DFT results

monoclinic In6P2As3Sb in Cm / PET-OMAD-S (machine-learned potential) / formation energy per atom -0.16 eV/atom
rhombohedral ordered In0.25Al0.75P0.5Sb0.5 in R3m / r²SCAN / formation energy per atom -0.38 eV/atom
trigonal ordered WSe1.5Te0.5 in P-3m1, ordered, space group P-3m1, 24% unlike pairs / PBE+D3(BJ) / formation energy per atom -0.41 eV/atom
Hf2WC3 in I4/mmm / PET-OMat-S (machine-learned potential) / formation energy per atom -0.60 eV/atom
cubic ordered Zn0.25Cd0.75Te in P-43m / LDA / formation energy per atom -0.36 eV/atom
monoclinic AlGaNAs in Cm / PET-OMat-S (machine-learned potential) / formation energy per atom -0.31 eV/atom
rhombohedral CSi7 in R3 / MACE-MPA-0 (machine-learned potential) / formation energy per atom 0.27 eV/atom
cubic Ni3Fe in Fm-3m / PBE / formation energy per atom 0.02 eV/atom
trigonal ordered AlTe0.5Se0.25S0.25 in P31m / r2SCAN+D3(BJ) (remark: doubtful: it includes the strain energy of another functional's geometry) / formation energy per atom -0.62 eV/atom
trigonal HfTa2N3 in P-3m1 / PBEsol / formation energy per atom -1.34 eV/atom
Cr3Si-type Ta3Si / r²SCAN / formation energy per atom -0.29 eV/atom; vs lab value: Ta3Si (P42/n): formation enthalpy -154 kJ/mol, or -0.399 eV/atom (298 K)
Ti3W2VN6 in Amm2 / LDA (remark: doubtful: it includes the strain energy of another functional's geometry) / formation energy per atom -1.49 eV/atom